When an O atom (bonded to 2 In and 1 Zn; 3.39 Å from the defect) at interstitial H (charge +1; as a hydroxyl; nearest metals Zn at 2.6 Å, Zn at 2.6 Å, In at 2.8 Å, In at 2.9 Å and Ga at 3.2 Å) in amorphous InGaZnO4 with a low mass density of 5.24 g cm⁻³ is calculated with r²SCAN (remark: not checked against measurements; a learned potential made the glass; without the cell's charged background, about 0.2 eV higher per unit of positive charge; with the core hole its sign may differ), the initial-state O 1s binding-energy shift (relative to its element's mean in the defect-free film) is -0.73 eV and the initial-state O 1s binding-energy shift (relative to the same atom without the defect) is 0.06 eV.